Calculations on a shorted capacitor of polar (Pca21) Hf0.5Zr0.5O2 (001) between O-ended RuO2(100) electrodes (8 cation planes thick, ordered alloy, rutile RuO2 strained to fit the film, abrupt single-domain model, polarization counted from cubic fluorite, with 1/2 O added for each outermost cation at its top interface, polarized toward the top interface) with PBEsol with a finer k-mesh on r2SCAN+rVV10 geometries (remark: not checked against measurements; the reference film became distorted at an interface; includes any change in the interface's reconstruction) yield an oxidation energy of the stoichiometric interface (relative to O2 at 0 K, uncorrected) of -0.64 eV per O added. With r2SCAN+rVV10, we obtain for a slab of Pca2_1 Hf0.5Zr0.5O2(111) in contact on both sides with the (111) surface of short-circuited platinum electrodes (6 cation planes thick, ordered alloy, fcc Pt strained to fit the film, abrupt single-domain model, polarization counted from cubic fluorite, with 1 O added for each outermost cation at its top interface, polarized toward the top interface) (remark: not checked against measurements; an electrode reconstructed; an energy is sensitive to the k-mesh; an electrode reconstructed in the reference capacitor; includes any change in the interface's reconstruction) an oxidation energy of the stoichiometric interface (relative to O2 at 0 K, uncorrected) of -0.89 eV per O added. With PBEsol with a finer k-mesh on r2SCAN+rVV10 geometries, we obtain for a slab of Pca2_1 Hf0.5Zr0.5O2(111) in contact on both sides with the (111) surface of short-circuited iridium electrodes (6 cation planes thick, ordered alloy, fcc Ir strained to fit the film, abrupt single-domain model, polarization counted from cubic fluorite, with 1 O added for each outermost cation at its top interface, polarized toward the top interface) (remark: not checked against measurements; includes any change in the interface's reconstruction) an oxidation energy of the stoichiometric interface (relative to O2 at 0 K, uncorrected) of -1.73 eV per O added.